Q: What does HSE06 (relaxed in HSE06) give for a substitutional chlorine impurity (Cl_O) in amorphous In-Ga-Zn-O of composition In:Ga:Zn = 5:1:3 (O site with d(O–Zn) = 2.10 Å and d(O–In) = 2.10, 2.12, 2.33 Å in the defect-free cell) (remark: a learned potential made the glass; not checked against measurements; one site in one model; includes a lasting rearrangement of the glass)?
A: The Fermi level, counted upwards from the conduction band minimum, at which the ion takes two electrons and parts into a neutral O vacancy and a distant ion (charge +1) is 0.91 eV.

Q: What does RPBE//rev-vdW-DF2 give for TiBr4 adsorbed on Al-terminated Al3Ti(110) precovered with 17.1 H per nm² (1.4 nm² cell) (remark: the same calculation in rev-vdW-DF2 missed its lab check on clean surfaces; the program warned about an electronic state; the search may have missed a lower arrangement of the layer; it binds differently on the clean surface)?
A: The change in adsorbate binding energy from the clean surface (positive = weakened, negative = strengthened) is 0.77 eV.

Q: What does DD-RSH-CAM give for a substitutional Pb impurity at the Zn site in ZnSe?
A: The Pb–Se nearest-neighbour bond length for charge +2 is 2.62 Å, the Pb dopant offset from the lattice site at q = +2 is 0.08 Å, the Pb–Se nearest-neighbour bond length for charge +1 is 2.73 Å, the Pb dopant offset from the lattice site at q = +1 is 0.06 Å, the Pb–Se nearest-neighbour bond length for charge 0 is 2.79 Å and the Pb dopant offset from the lattice site at q = 0 is 0.30 Å.

Q: What does harmonic transition-state theory on RPBE//rev-vdW-DF2 give for HCOOH* → HCOO* + H* on Ru(0001) at a MeCp precoverage of 1.9 nm⁻² (simulation cell of 1.59 nm² in the surface plane)?
A: The 200 °C forward rate constant, log10(k/s⁻¹) is 12.5, the 300 °C forward rate constant, log10(k/s⁻¹) is 12.6, the 400 °C forward rate constant, log10(k/s⁻¹) is 12.7 and the lg(k_rev/s⁻¹) at 300 °C, site-normalised, unit coverages is 3.4.

Q: What does harmonic transition-state theory on r2SCAN+rVV10//rev-vdW-DF2 give for SiICH₃(ads) → SiCH₃(ads) + I(ads) on the Mo(110) surface (remark: the same calculation in rev-vdW-DF2 missed its lab check on barriers; no saddle, as the path falls straight to the products; a reactant or product has no intact minimum)?
A: The lg(k_rev/s⁻¹) at 300 °C, site-normalised, unit coverages is -9.8.

Q: What does PBEsol ΔSCF on r2SCAN+rVV10 geometries give for a surface O atom (bonded to 2 Hf; 0.1 Å below the adsorbate-free surface's top heavy atom) beside intact adsorbed SiMe3(NHSiMe3) on HfO₂(001) (monoclinic, clean surface) (coverage 0.95 × 10¹⁴ cm⁻²) (remark: its lab check passed, but had no case like this; the surface is metastable, as it has a lower form; at best metastable, as a reacted form is lower; a bond of the surface opens)?
A: The O 1s BE (vs. E_vac of the adsorbate-free surface, one-point calibration to experiment) is 535.08 eV and the O 1s CLS relative to the substrate component is -1.11 eV.

Task: estimate the rev-vdW-DF2 result for the reaction Al(N(CH3)2)2(iPr-amd)* → Al(N(CH3)2)(iPr-amd)* + N(CH3)2* on Al-terminated NiAl(100) (iPr-amd: N,N'-diisopropylacetamidinate) (remark: this method missed its lab check).
Answer: activation energy from the adsorbed reactant 0.50 eV and transition-state energy referenced to the vapor-phase reactant -2.50 eV

Q: What does transition-state theory on RPBE//r2SCAN+rVV10 give for the reaction CoCp(CO)2 → Co(C5H5)(CO)* + CO (neutral ligand's displacement) on hydroxyl-terminated α-Al₂O₃(0001), 15.3 bridging OH per nm² (1.37 nm² slab cell) (remark: not checked against measurements; a spin crossing wasn't calculated; a structure isn't fully relaxed; its electronic state is in doubt)?
A: The base-10 logarithm of the per-site rate (s⁻¹, per free site) of barrier crossing from the gas at 1 Torr and 100 °C is -31.1, the base-10 logarithm of the per-site rate (s⁻¹, per free site) of barrier crossing from the gas at 1 Torr and 200 °C is -24.3, the base-10 logarithm of the per-site rate (s⁻¹, per free site) of barrier crossing from the gas at 1 Torr and 300 °C is -19.8 and the base-10 logarithm of the per-site rate (s⁻¹, per free site) of barrier crossing from the gas at 1 Torr and 400 °C is -16.7.

Q: What does rev-vdW-DF2//r2SCAN+rVV10 give for the etch step (*NH)Si(CH3)3 + HCl(g) → *NH2 + SiCl(CH3)3(g) (HCl breaking the last Si-N back bond) on hydroxylated α-cristobalite SiO₂(101) (4.9 OH/nm², single silanols) (periodic slab with a lateral area of 1.63 nm²) (remark: not checked against measurements; a proton is already shared or passed in the adsorbed state)?
A: The E_ads of the reactant (negative if bound) is -0.87 eV.

Q: What does r2SCAN ΔSCF on r2SCAN+rVV10 geometries give for a surface O atom (bonded to Mo of the adsorbate; 3.6 Å above the adsorbate-free surface's top heavy atom) beside reacted MoF6 (split into F5MoO (with O from the slab, on La) and F (on La)) on clean hexagonal La₂O₃(0001) (coverage 0.83 × 10¹⁴ cm⁻²) (remark: its lab check passed, but had no case like this; other products may be lower; a little less sure, as it converged slowly)?
A: The O 1s BE (vs. E_vac of the adsorbate-free surface, one-point calibration to experiment) is 536.83 eV.

Q: What does LDA on r2SCAN+rVV10 geometries give for a shorted capacitor of wurtzite ZnO (0001) between Hf(0001) electrodes (8 cation planes thick, hcp Hf strained to fit the film, single domain) (remark: the same calculation in HSE06 missed its lab check; an interface reacted; sensitive to the k-mesh; a band edge is near the Fermi level in r2SCAN+rVV10, so carriers may spill into the film)?
A: The electron SBH at the interface on the tail side of the polarization vector is -0.44 eV, the electron SBH at the interface on the head side of the polarization vector is -0.22 eV, the hole SBH at the interface on the tail side of the polarization vector is 1.19 eV and the hole Schottky barrier height with polarization pointing toward the interface is 0.97 eV.

Task: estimate the r²SCAN result for the complex formed by a substitutional N impurity at the O site and a substitutional N impurity at the O site in monoclinic Ga₂O₃ (charge +2, at a 3-fold site of O, Ci symmetry, atom: the other of the defect's two N, with 1 N and 2 Ga as neighbours).
Answer: largest wavenumber from the one-atom partial Hessian (rest of the lattice frozen) 1128 cm^-1, ν̃_E (intermediate-stiffness axis, all other atoms fixed) 639 cm^-1 and lowest principal Einstein frequency of the atom with the rest of the lattice held fixed 411 cm^-1